First-principles data

Compound & Space group & Case & Functional & Remark & Result \\
\hline
SiCl2F* → SiClF* + Cl* on Co/Si-terminated CoSi(100) & - & - & rev-vdW-DF2 & not checked against measurements & reaction energy for separately adsorbed reactants and products 0.16 eV \\
Al3Ta & I4/mmm & interstitial C, D022 structure & PBEsol + defect scattering theory & not checked against measurements; only the initial slope, as a whole at.% may add far less; may not be converged with the cell's size; spin-orbit coupling would change it & Δρ_0,avg/c in the dilute limit 73.8 μΩ cm per at.% \\
a-In–Ga–Zn–O with cation ratio In:Ga:Zn = 2:2:1 & - & Ga atom (bonded to 5 O at 1.82 to 2.08 Å), sample 7, generated by quenching, no defect introduced & LAK on r²SCAN geometries & such values missed their lab check; a learned potential made the glass & ⁷¹Ga C_Q -13.4 MHz \\
decomposition of CH3OH* to CH3O* + H* on the (0001) surface of ruthenium precovered with ethylbenzene at 1.3 molecules per square nanometer & - & 1.59 nm² cell, PhEt: ethylbenzene & optB88-vdW//rev-vdW-DF2 & not checked against measurements & reaction energy for separately adsorbed reactants and products -0.61 eV \\
beta-N4Si3 & - & vacancy–O defect pair (V_Si–O_i), charge -3, spin 1/2, about Cs symmetry, nucleus: Si with 4 N at 1.62 to 1.79 Å, 4.82 Å from the atom with the most spin & DD-PBE0 on HSE06 geometries & - & Voronoi atomic spin population ρ 0.001 electrons \\
a C dangling bond (backed by three Si) with added H near the interface of SiO2 on the polar faces of 4H-SiC (model 2) & - & 0.9 Å into the 4H-SiC from interface 2, the C face, (000-1), of 4H-SiC against SiO2 & r²SCAN & one site in one model; a lower structure may be missing; the same calculation in HSE06 missed its lab check & passivation reaction energy E_r w.r.t. H2 molecules, with the Fermi energy at the centre of the 4H-SiC band gap (negative values exothermic) -2.06 eV \\
a 3-atom Ru cluster on Si(111), with one CH3 on each top Si atom & - & lowest form found, unreacted with the surface & GGA-PBEsol & the same calculation in r2SCAN+rVV10 missed its lab check; may include a change of the surface itself; an atom lies within the surface; includes the cost of raising sunken adatoms to the surface; a much lower form may have been missed; rests on an intact structure that is metastable against reacting with the surface & detachment energy of one atom to an isolated adatom -1.28 eV \\
O vacancy with 2 neighboring O replaced by 2 N, near the a-Al2O3/a-InGaZnO4 interface & - & a-Al2O3 side of interface 1, d = 2.0 Å & HSE06 & one site in one model; this method missed its lab check & isotropic N-14 hyperfine coupling constant of the atom with the largest spin density, charge state +4 32.6 MHz \\